At the r2SCAN level, tetragonal CuZn$_{2}$GaS$_{4}$ (I$\bar{4}$2m, #121) shows a mean Bader charge (Cu) of 0.53 e, a mean Bader charge (Zn) of 0.96 e, a mean Bader charge (Ga) of 1.31 e and a mean Bader charge (S) of -0.94 e. According to r2SCAN, Fe5Rh4Pd (P4/mmm) has a mean Bader charge (Fe) of 0.67 e, a mean Bader charge (Rh) of -0.67 e and a mean Bader charge (Pd) of -0.66 e. According to r2SCAN, orthorhombic LaWC$_{2}$ (Pnma, #62) has a states at the Fermi level per eV per atom of its element (La 5d) of 0.33, a states at the Fermi level per eV per atom of its element (La 4f) of 0.065, a states at the Fermi level per eV per atom of its element (W 5d) of 0.44 and a states at the Fermi level per eV per atom of its element (C 2p) of 0.12. At the r2SCAN level, hexagonal Ca$_{3}$PdSn$_{5}$ (P$\bar{6}$2m, #189) shows a width of hyperbolic range of 0.00 eV and a mean interband ε2 from 800 to 2500 nm of 28. At the r2SCAN level, cubic Zr$_{4}$Mn$_{7}$Ge$_{6}$ (Im$\bar{3}$m, #229) shows a colour CIELAB (L*) of 74, a colour CIELAB (a*) of 4, a colour CIELAB (b*) of 1 and a colour CIELAB (C*) of 4. According to r2SCAN, Ca2Bi2O5 (P-1) has a shear modulus of 27.4 GPa, a Young's modulus of 69.0 GPa, a Poisson ratio of 0.26, a density of 6.43 g/cm³, a hydrostatic bulk modulus of 44.8 GPa and a universal anisotropy index of 1.0. Experiment gives it a density of 6.468 g/cm³ (from XRD lattice parameters). According to r2SCAN, rhombohedral CdIrF$_{6}$ (R$\bar{3}$, #148) has a mean Bader charge (Cd) of 1.57 e, a mean Bader charge (Ir) of 2.20 e and a mean Bader charge (F) of -0.63 e. According to r2SCAN, hexagonal Zr$_{5}$FePb$_{3}$ (P6$_{3}$/mcm, #193) has a mean Bader basin volume (Zr) of 17.3 Å³, a mean Bader basin volume (Fe) of 19.3 Å³ and a mean Bader basin volume (Pb) of 30.7 Å³. At the r2SCAN level, Pd8PtTe2 (C2/m) shows an absorption of a small sphere in water (400 to 700 nm) of 16 μm²/μm³ and an absorption of a small sphere in water (700 to 1350 nm) of 3.9 μm²/μm³. At the r²SCAN+rVV10 level, monoclinic K$_{2}$TiSe$_{3}$ (C2/c, #15) shows a distance to the next valence band of 0.19 eV. According to r2SCAN, tetragonal Cs$_{3}$AgF$_{6}$ (I4/mmm, #139) has a nearest neighbours (Ag–F) of 1.92 Å and a nearest neighbours (Cs–F) of 2.90 Å. According to r2SCAN, Y2Ru3Al (R-3m) has an interband ε2 (3 eV) of 14 and an interband ε2 (5 eV) of 6.7.